Formula, Space group, System, Method, Remark, Result
α-aluminium oxide, -, "complex of an interstitial copper atom and a nitrogen-on-oxygen substitution, charge +1, spin 1/2, about C1 symmetry, nucleus: Cu with 1 N at 1.90 Å, 5 O at 1.96 to 2.05 Å and 2 Al at 2.22 to 2.25 Å, part of the defect and with the most spin", PBEsol on HSE06 geometries, "transition-metal guests' couplings missed their lab check; much of the isotropic part may be the PAW potential's error; the orbital term is left out, and may be large", isotropic ⁶³Cu HFCC 41.5 MHz
germanium, -, "substitutional copper atom, at the measured lattice, charge 0, spin 1/2, about Cs symmetry, nucleus: Cu with 4 Ge at 2.30 to 2.38 Å, part of the defect and with the most spin", HSE06, "transition-metal guests' couplings missed their lab check; probably depends on the cell's size; sensitive to the k-mesh; much of the isotropic part may be the PAW potential's error; rough, as it's sensitive to the k-mesh; the orbital term is left out, and may be large", isotropic ⁶³Cu HFCC -39.0 MHz
MgO, Fm-3m, "Cu on Mg's site, charge 0, spin 1/2, about D4h symmetry, nucleus: Cu with 6 O at 2.03 to 2.16 Å, part of the defect and with the most spin", DD-PBE0 on HSE06 geometries, "transition-metal guests' couplings missed their lab check; much of the isotropic part may be the PAW potential's error; the orbital term is left out, and may be large", isotropic ⁶³Cu HFCC -247 MHz
monoclinic hafnium dioxide, "P21/c, no. 14", "complex of an interstitial copper atom and an aluminum-on-hafnium substitution, charge +3, spin 1/2, about C1 symmetry, nucleus: Cu with 5 O at 1.80 to 2.36 Å, 1 Al at 2.53 Å and 1 Hf at 2.68 Å, part of the defect, 3.24 Å from the atom with the most spin", HSE06, transition-metal guests' couplings missed their lab check, isotropic ⁶³Cu HFCC -1.50 MHz; ⁶³Cu anisotropic hyperfine constant b (A∥ = a + 2b) -1.66 MHz
beta-carborundum, -, "copper-on-silicon substitution, 3C polytype, charge -1, spin 1, about C3v symmetry, nucleus: Cu with 4 C at 1.99 to 2.02 Å, part of the defect and with the most spin", r2SCAN on HSE06 geometries, "transition-metal guests' couplings missed their lab check; much of the isotropic part may be the PAW potential's error; the orbital term is left out, and may be large", isotropic ⁶³Cu HFCC -122 MHz